Simulation summary

Formula & System & Theory & Wiberg bond index of the Si–C bond to the leaving group & IAO partial charge of the central Si [e] & IAO charge on the leaving C [e] & Forming-bond Si–F Wiberg index \\
\hline
second transition state in the aqueous cleavage of the Si-C bond of SiF3-CH2NH2 (a cluster model of a low-k film, as made or after a plasma) by HF & 3 further explicit waters, etchant at 1 mol/L, associative path; at this point: Si-F forms and 3 H transfers & ωB97M-V/SMD//B3LYP-D4 & 0.68 & 1.88 & -0.56 & 0.19 \\